Simulation summary

Sr₈O₇ (#67) by r2SCAN+rVV10 → elastic shear modulus 51 GPa, modulus of elasticity in tension 125 GPa